First-principles data

crystal, space group, theory, E_f [eV/atom]
Rb2SrSnTe4 (rubidium strontium tin telluride), "I-42m, no. 121", HSE06, -1.06
Y3Sn2Ge2 (yttrium tin germanide), "Cmcm, no. 63", PET-MAD-S 1.6 (machine-learned potential), -0.81